We ran DFT-r2SCAN on rhombohedral Hf$_{2}$IrCo$_{3}$ in R$\bar{3}$m, rhombohedral (remark: doubtful: the cells may be in different spin or electronic states, so their differences needn't come from the stated change) and found that its lowest optical phonon at the zone centre (negative if imaginary) is 89.66 cm⁻¹.

When orthorhombic InGa$_{6}$As$_{5}$Sb$_{2}$ in Imm2, orthorhombic ((001) in-plane biaxial strain of +2%, no out-of-plane cell relaxation) is calculated with PET-OMAD-S (machine-learned potential), the lowest optical phonon at the zone centre (negative if imaginary) is 36.41 cm⁻¹.

When tetragonal ordered Si$_{0.125}$Ge$_{0.875}$ in P$\bar{4}$m2, tetragonal (-3% [110] uniaxial strain) is calculated with DFT-r2SCAN, the lowest optical phonon at the zone centre (negative if imaginary) is 73.96 cm⁻¹.

We ran DFT-PBEsol on tetragonal MgHgSn$_{2}$P$_{4}$ in I$\bar{4}$, tetragonal (+0.8% [001] uniaxial strain) and found that its lowest optical phonon at the zone centre (negative if imaginary) is 50.37 cm⁻¹.

We ran DFT-r2SCAN on CsAuZnTe2 in Cmme and found that its lowest optical phonon at the zone centre (negative if imaginary) is 27.21 cm⁻¹.

We ran MACE-MPA-0 (machine-learned potential) on tetragonal La$_{6}$MnZnN$_{2}$ in I4/mmm, tetragonal and found that its lowest optical phonon at the zone centre (negative if imaginary) is 46.77 cm⁻¹.

We ran DFT-PBEsol on Ag2ZnSiSTe3 in Cm (on the lattice of Ag2CdSiSTe3) and found that its lowest optical phonon at the zone centre (negative if imaginary) is 39.23 cm⁻¹.

We ran MACE-MPA-0 (machine-learned potential) on tetragonal BaPt$_{2}$Cd$_{2}$ in I4/mmm, tetragonal (at 3 GPa) and found that its lowest optical phonon at the zone centre (negative if imaginary) is 59.57 cm⁻¹.